Computed values

dried amorphous SiO2, with strained, exposed Si and 1.4 free OH per nm², reaction O-H* + SiH3(NiPr2) → O-SiH3* + HNiPr2 (first ligand exchange), cell area 1.45 nm² by HSE06-D3(BJ)//r2SCAN+rVV10 with a CCSD(T) cluster correction (remark: not checked against measurements; a more strongly bound state lies off this path; may bind too strongly, as part of the slab is held; one patch of a glass that a learned potential made; the gas binds more strongly elsewhere, from where a barrier would be higher) => ΔE_ads of the pre-reaction complex (negative when bound) -0.92 eV
alpha-AlF₃(112̄0), ligand transfer F* + AlCl(CH3)2 → Cl* + AlF(CH3)2, which hands Cl to a top Al atom (originally bonded to 5 F), 1.39 nm² supercell by r2SCAN+rVV10 (remark: not checked against measurements) => ΔE_ads before reaction (negative if bound) -2.00 eV, reaction energy at infinite separation of both reactants and products 0.05 eV, reaction energy before product desorption, relative to the separated reactants -2.07 eV, E_des of the gaseous product 2.12 eV